formula & symmetry & system & functional & remark & highest optical phonon frequency at Γ [1/cm] \\
\hline
BiBr$_{6}$KNa$_{2}$ & R3, #146 & (0001)-plane biaxial strain: +1.6% & PBEsol & without LO-TO splitting & 160 \\
Cu3NCl2I & Pm & - & MACE-MPA-0 (machine-learned potential) & without LO-TO splitting & 560 \\
In$_{2}$Pd & I4/mcm, #140 & - & SevenNet-l3i5 (machine-learned potential) & without LO-TO splitting & 166 \\
InKMg$_{2}$S$_{4}$ & I$\bar{4}$2m, #121 & - & PBEsol & without LO-TO splitting & 334 \\
Hf$_{4}$Mg$_{3}$Zr$_{2}$ & P$\bar{1}$, #2 & - & PET-MAD-S 1.6 (machine-learned potential) & without LO-TO splitting & 227 \\
iron disilicide & Fm$\bar{3}$m, #225 & - & PBEsol & without LO-TO splitting & 329 \\
IrPt$_{3}$Si$_{2}$ & P$\bar{4}$m2, #115 & - & PET-MAD-S 1.6 (machine-learned potential) & without LO-TO splitting & 437 \\
Hf$_{2}$N$_{3}$W & Immm, #71 & - & r2SCAN & without LO-TO splitting & 546 \\
AuIn$_{2}$Ni$_{3}$ & P6/mmm, #191 & - & PBEsol & without LO-TO splitting & 247 \\
MgCu2SnSe4 & I-4 & +1.5% shear strain between [110] and [001] & PBEsol & without LO-TO splitting & 281 \\
AsAuP & P3m1, #156 & - & PBEsol & without LO-TO splitting & 294 \\
Ga$_{3}$InP$_{3}$Sb & P3m1, #156 & - & PET-OMat-S (machine-learned potential) & without LO-TO splitting & 348 \\
tungsten dioxide & Fm$\bar{3}$m, #225 & - & PBEsol & without LO-TO splitting & 553 \\
Ti$_{3}$W$_{5}$ & C2, #5 & - & PBEsol & without LO-TO splitting & 283 \\
Sr2FeO2F2 & I4/mmm & - & PBEsol & without LO-TO splitting & 480 \\
CdLi$_{2}$Rb$_{2}$Se$_{4}$Zn & C222, #21 & lattice fixed to that of Rb$_{2}$Li$_{2}$MgZnSe$_{4}$ & PBEsol & without LO-TO splitting & 372 \\
chalcopyrite zinc silicon nitride & - & - & LDA & without LO-TO splitting & 893 \\
Al$_{2}$CuISe$_{3}$ & Cm, #8 & - & r2SCAN & without LO-TO splitting & 386 \\
ZnCd2Te3 & P3m1 & - & r2SCAN & without LO-TO splitting & 188 \\
Ru2NiCu & R-3m & - & PET-OMat-S (machine-learned potential) & without LO-TO splitting & 255 \\
Cd$_{4}$Se$_{2}$Te$_{3}$Zn & R3m, #160 & - & Stillinger-Weber (force field) & without LO-TO splitting & 289 \\
HfZr2TiN4 & Pmm2 & - & PBEsol & without LO-TO splitting & 683 \\
Sc2FeCuCo4C2 & I4/mmm & at 8 GPa & r2SCAN & without LO-TO splitting & 743 \\
AsGaNa & C2/m, #12 & under 1.5 GPa & HSE12 & without LO-TO splitting & 278 \\